{"compound": "UCaBa2O6(010) surface", "space_group": "P2_1/c, monoclinic", "system": "9.1 Å slab", "method": "DFT-PBEsol", "calculated band gap [eV]": 1.44}
{"compound": "AlPdPtMg(110) surface", "space_group": "F-43m, cubic", "system": "13.1 Å slab", "method": "hybrid DFT (HSE06)", "calculated band gap [eV]": 0.00}
{"compound": "Al2InBAs4(11-20) surface", "space_group": "R3m, rhombohedral", "system": "5.9 Å slab", "method": "HSE12", "calculated band gap [eV]": 0.71}
{"compound": "LiNbIrAl", "space_group": "F-43m", "system": "(110) surface, 6.5 Å film", "method": "hybrid DFT (HSE06)", "calculated band gap [eV]": 0.00}
{"compound": "ScNbC2", "space_group": "P63/mmc", "system": "(11-20) surface, 8.0 Å film", "method": "vdW-DF3-opt2", "calculated band gap [eV]": 0.00}
{"compound": "Pd2Ni2ZrHf2As4", "space_group": "Fmm2, orthorhombic", "method": "DFT (r2SCAN)", "calculated band gap [eV]": 0.47}
{"compound": "InAs(001) surface", "space_group": "P4_2/mnm, tetragonal", "system": "10.8 Å slab", "method": "hybrid DFT (HSE06)", "calculated band gap [eV]": 0.88, "measured": "bulk InAs (F-43m): band gap 0.35 eV (298 K)"}
{"compound": "Na2PtS2", "space_group": "Immm", "system": "(010) surface, 6.6 Å film", "method": "hybrid DFT (HSE06)", "calculated band gap [eV]": 2.48}
{"compound": "HgAg2SI2", "space_group": "Cmc2_1, orthorhombic", "method": "hybrid DFT (HSE06)", "calculated band gap [eV]": 2.34}
{"compound": "NiMo2W3(010) surface", "space_group": "Amm2, orthorhombic", "system": "9.7 Å slab", "method": "hybrid DFT (HSE06)", "calculated band gap [eV]": 0.00}
{"compound": "HfTe3", "space_group": "P21/m", "method": "HSEsol", "calculated band gap [eV]": 0.00}
{"compound": "NiK2Cl5", "space_group": "I4mm, tetragonal", "method": "r2SCAN50", "calculated band gap [eV]": 2.95}